Calculated properties

compound	space group	system	method	ionization potential [eV]
rhombohedral ScFeCl6	R3	two-dimensional (2D) nanosheet, 1-layer	LAK	8.27